First-principles data

Sc/Mo co-substituted Pca2₁ ZrO₂ (Sc on 12.5% of cation sites, Mo on 6.25% of cation sites), no applied stress, one SQS realization with cell contents Zr₂₆Sc₄Mo₂O₆₄ | r²SCAN+rVV10 (remark: not checked against measurements; uncertain, as one strain is very soft) | isotropic aggregate bulk modulus, (KV + KR)/2 179 GPa | Hill average of the shear modulus, μH 97 GPa
Al/V co-substituted Pca2₁ HfO₂ (Al on 9.38% of cation sites, V on 9.38% of cation sites), no applied stress, one SQS realization with cell contents Hf₂₆Al₃V₃O₆₄ | r²SCAN+rVV10 (remark: not checked against measurements) | isotropic aggregate bulk modulus, (KV + KR)/2 152 GPa | Hill average of the shear modulus, μH 76 GPa
Hf₀.₂₅Zr₀.₇₅O₂:Mg (Pca2₁, 6.25% cation-site substitution, 3.12% of O sites vacant for charge balance), no applied stress, one SQS realization with cell contents Zr₂₃Hf₇Mg₂O₆₂ | hybrid DFT (HSE06) (remark: not checked against measurements) | isotropic aggregate bulk modulus, (KV + KR)/2 202 GPa | Hill average of the shear modulus, μH 97 GPa
Hf₀.₇₅Zr₀.₂₅O₂:Si (Pca2₁, Si on 3.12% of cation sites), no applied stress, one SQS realization with cell contents Hf₂₃Zr₈SiO₆₄ | hybrid DFT (HSE06) (remark: not checked against measurements) | isotropic aggregate bulk modulus, (KV + KR)/2 191 GPa | Hill average of the shear modulus, μH 101 GPa
Pca2₁ ZrO₂ with 6.25% Al on cation sites and 3.12% Cl on anion sites, no applied stress, one SQS realization with cell contents Zr₃₀Al₂O₆₂Cl₂ | DFT-PBEsol (remark: not checked against measurements; uncertain, as one strain is very soft) | isotropic aggregate bulk modulus, (KV + KR)/2 176 GPa | Hill average of the shear modulus, μH 88 GPa
Ge/Ce co-substituted Pca2₁ Hf₀.₅Zr₀.₅O₂ (Ge on 6.25% of cation sites, Ce on 6.25% of cation sites), no applied stress, one SQS realization with cell contents Hf₁₄Zr₁₄Ge₂Ce₂O₆₄ | hybrid DFT (HSE06) (remark: not checked against measurements; uncertain, as one strain is very soft) | isotropic aggregate bulk modulus, (KV + KR)/2 175 GPa | Hill average of the shear modulus, μH 80 GPa
polar orthorhombic (Pca21) Hf0.75Zr0.25O2 with Ca on 6.25% of the cation sites and compensating vacancies on 3.12% of the O sites, stress-free, one quasi-random Hf23Zr7Ca2O62 cell | hybrid DFT (HSE06) (remark: not checked against measurements) | isotropic aggregate bulk modulus, (KV + KR)/2 205 GPa | Hill average of the shear modulus, μH 101 GPa
S-substituted polar orthorhombic Hf₀.₅Zr₀.₅O₂ (Pca2_1) with S on 1.56% of the anion sites, no applied stress, one SQS realization with cell contents Hf₁₆Zr₁₆O₆₃S | DFT (r2SCAN) (remark: not checked against measurements) | isotropic aggregate bulk modulus, (KV + KR)/2 207 GPa | Hill average of the shear modulus, μH 108 GPa